DFT results

Ba5 N6 Si2 (space group P212121), La_Ba, 4a position, fractional coordinates 0.09, 0.63, 0.01, equilibrated with the crystal's decomposition phases
functional: r2SCAN with HSE06 band edges
remark: further charges may be stable
formation energy with Fermi level in mid gap: -0.04 eV

cubic perovskite strontium metasilicate, F_O, at the chemical potential limit most favorable to the defect
functional: r2SCAN with HSE06 band edges
remark: further charges may be stable
formation energy with Fermi level in mid gap: -0.06 eV

TaI2Cl2 (space group Immm), interstitial H, in the growth that favours it most
functional: r2SCAN+rVV10 with HSE06 band edges
formation energy with Fermi level in mid gap: 1.61 eV

S2 Te1 Zn3 (space group Cc), V_S, lattice site 4a (0.4 0.26 0.64), growth environment most favourable for its incorporation
functional: r2SCAN with HSE06 band edges
formation energy with Fermi level in mid gap: 2.06 eV